DFT results

compound & case & functional & remark & result \\
\hline
clean (110) surface of NiAl & surface Ni atom (bonded to 6 Al and 4 Ni, and to C of the adsorbate; 0.1 Å below the adsorbate-free surface's top heavy atom) beside intact adsorbed CF3COOH, coverage 1.08 per nm² & r2SCAN on r2SCAN+rVV10 geometries & - & atoms-in-molecules (AIM) charge on Ni in the ground state -1.35 e; QTAIM charge of Ni in the presence of the core hole, including the hole's charge -0.70 e \\
pristine (010) facet of Pnma NiSi (smallest lattice constant b) & surface Ni atom (bonded to 4 Si, and to In of the adsorbate; 0.1 Å below the adsorbate-free surface's top heavy atom; one of 2 alike) beside reacted InMe3 (split into CH3In (on Ni and Si) and 2 × CH3 (on Si)), coverage 0.89 per nm² & r2SCAN on r2SCAN+rVV10 geometries & the thin slab distorts; the surface is metastable, as it has a lower form; other products may be lower & atoms-in-molecules (AIM) charge on Ni in the ground state -0.51 e; QTAIM charge of Ni in the presence of the core hole, including the hole's charge -0.11 e; initial-state Ni 2p3/2 CLS range over like atoms (max − min) 0.10 eV \\